PBEsol on HSE06 geometries gives a complex of a B-on-Si substitution and an Y-on-Hf substitution in zircon-type HfSiO4 (charge -1, spin 1/2, about Cs symmetry, nucleus: O with 1 B at 1.48 Å, 1 Hf at 2.20 Å and 1 Y at 2.44 Å, with the most spin) (remark: the sign means little, as η is near 1) a ¹⁷O CQ of 8.06 MHz.
HSE06 gives an In atom (bonded to 5 O at 2.04 to 2.43 Å; 3.5 Å from the defect's centre; 0.5 Å into the amorphous InGaZnO4 from the interface) at an O vacancy with added S (charge +6; 0.9 Å into the amorphous InGaZnO4 from the interface) in a stack of amorphous Al2O3 on amorphous InGaZnO4 (remark: one small model of the interface; includes a wider rearrangement of the stack; an unsure alignment; atoms move off their sites) a ground-state In partial charge from intrinsic atomic orbitals of 1.26 e.
PBEsol on HSE06 geometries predicts that interstitial Co in alpha-Al2O3 (space group R-3c) (charge +2, spin 3/2, about Ci symmetry, nucleus: Al with 6 O at 1.82 to 1.99 Å and 1 Co at 2.25 Å, 2.25 Å from the atom with the most spin, mean of 2 alike) has a ²⁷Al quadrupolar coupling constant of -2.92 MHz and an atomic spin population (Voronoi partitioning) of -0.008 electrons.
HSE06 ΔSCF on r2SCAN+rVV10 geometries predicts that an F atom (in a molecule with no bond to the surface; bonded to Br; accepting 2 H bonds from O; one of 2 alike) of intact adsorbed BrF3 on α-cristobalite SiO2(101) slab with single (Q3) silanols at a coverage of 4.9 nm⁻² (surface concentration Γ = 0.61 nm⁻²) (remark: its lab check passed, but had no case like this) has a F 1s BE (vs. E_vac of the adsorbate-free surface, one-point calibration to experiment) of 690.64 eV.
harmonic transition-state theory on rev-vdW-DF2 predicts that dissociation of adsorbed SiHOC(CH3)(CHC(CH3)(O)) into acac* and SiH* on Ru(10-11) (acac: acetylacetonate) (remark: this method missed its lab check on barriers) has a log10 of the rate constant of the forward reaction in s⁻¹ at 200 °C of 7.7, a log10 of the rate constant of the forward reaction in s⁻¹ at 300 °C of 8.6 and a log10 of the rate constant of the forward reaction in s⁻¹ at 400 °C of 9.1.
optB88-vdW//rev-vdW-DF2 gives the elementary step SiClCH3* → CH3* + SiCl* on CoSi2(110) with mixed Co/Si termination (remark: not checked against measurements) a ΔrE for separately adsorbed species of -0.04 eV.
r2SCAN+rVV10 predicts that ZrO2:Ca,Nb (6.25 and 12.5 cat%, respectively) in the monoclinic P21/c phase (no applied stress, one SQS realization with cell contents Zr26Nb4Ca2O64) (remark: not checked against measurements) has a calculated band gap Eg (counting any defect levels) of 3.53 eV.
r2SCAN+rVV10//rev-vdW-DF2 predicts that the reaction AlH(CH3)2* → Al(CH3)2* + H* on Al/Sc-terminated Al3Sc(111) precovered with 2.5 Me-amd per nm² (2.03 nm² cell, Me-amd: N,N'-dimethylacetamidinate) (remark: the same calculation in rev-vdW-DF2 missed its lab check on clean surfaces' barriers) has a transition-state energy relative to the adsorbed reactant of 0.03 eV, an ETS − E(separately adsorbed products) of 0.34 eV and an ETS relative to the gas-phase reactant of -1.87 eV.